Q: What does r2SCAN+rVV10 give for the reaction Ge-S + HF → Ge-F + H-S of one molecule with one Ge-S bond in GeS2 glass (product state for one 2.25 Å Ge–S bond chosen for a low-energy transition state, attacked Ge bonded to 4 S, leaving S bonded to 2 Ge with a bond angle of 104°) (remark: a learned potential made the glass; other bonds change too)?
A: The attacked-Ge Bader charge is 1.66 e, the net Bader charge on the departing S is -0.42 e, the q_Bader(F of the molecule) is -0.74 e and the Bader charge on the transferred H atom is 0.21 e.

Task: estimate the r2SCAN+rVV10 result for the reaction Ge-O + HF → Ge-F + H-O of one molecule with one Ge-O bond in GeO2 glass (molecular precursor state at one 110° Ge–O–Ge bridge selected for a low transition state, bond to be broken 1.76 Å, 4 O on the attacked Ge, 2 Ge on the leaving O) (remark: a learned potential made the glass; other bonds change too).
Answer: attacked-Ge Bader charge 2.48 e, net Bader charge on the departing O -1.26 e, q_Bader(F of the molecule) -0.77 e and Bader charge on the transferred H atom 0.76 e